Se substituting for Te (next to 2 Bi and 1 Sb) in a sheet of BiSbTe3 (1 in 12) was studied in PET-OMat-S (machine-learned potential), where its substitution energy E$_{sub}$ equals -0.19 eV.
ordered PtGe$_{0.5}$Si$_{0.5}$ (Pmn2$_{1}$) was studied in optB88-vdW, where its density of states N(E) averaged over approximately E$_{F}$ ± 0.2 eV equals 0.250 states/eV per atom.
Pt substituting for Ir in HfIr3 (Pm-3m) (1 in 24) was studied in DFT-PBE, where its density of states N(E) averaged over approximately E$_{F}$ ± 0.4 eV equals 0.695 states/eV per atom.
A sheet of orthorhombic TlF (Pbcm) (2 layers) was studied in rev-vdW-DF2, where its ionization potential equals 5.84 eV.
Within SevenNet-0 (machine-learned potential), a neutral oxygen monovacancy (V$_\text{O}$) (next to 1 Zn) in ZnTlGaO$_{4}$ (R3m) (relative to the pure elements, supercell of 28 atoms) is found to have a defect formation enthalpy ΔH$_{f}$ of 2.42 eV.
Sc$_{2}$GaN$_{3}$ (Immm) was studied in DFT-PBEsol, where its bulk modulus B$_{0}$ equals 213 GPa.
A neutral arsenic monovacancy (V$_\text{As}$) (site 5 of 7) in In$_{6}$AlAs$_{7}$ (P1) (relative to the pure elements, supercell of 28 atoms) was studied in DFT-PBEsol, where its defect formation enthalpy ΔH$_{f}$ equals 2.32 eV.
The (110) surface of MgPb (P4/mmm) (13.1 Å film) was studied in DFT-PBE, where its WF equals 3.82 eV.
A (0001) film of Ge3N4 (about 8 Å thick, with Sb for the outermost N) was studied in PBE0@PBE, where its theoretical band gap equals 1.91 eV.
A zirconium substitutional on niobium (Zr$_\text{Nb}$) in niobium disilicide (NbSi$_{2}$) (P3$_{1}$12) (site fraction 1/9) was studied in PET-MAD-S 1.6 (machine-learned potential), where its substitution energy E$_{sub}$ equals 0.16 eV.
The (001) surface plane of fcc titanium (6.2 Å thick film) was studied in DFT-PBEsol, where its density of states N(E) averaged over approximately E$_{F}$ ± 0.2 eV equals 2.350 states/eV per atom.
Within DFT-r2SCAN, AgGaTe2 (I-42d) is found to have a Voigt–Reuss–Hill shear modulus of 18.13 GPa, an E$_{VRH}$ of 48.14 GPa, a single-crystal elastic constant C11 of 63.13 GPa, a single-crystal elastic constant C12 of 37.99 GPa, a single-crystal elastic constant C13 of 39.39 GPa and a single-crystal elastic constant C33 of 58.91 GPa.